| Formula | Space group | Functional | E<sub>form</sub> [eV/atom] |
|---|---|---|---|
| BaPbAg2Te2F2 | P4mm | DFT (LDA) | -1.59 |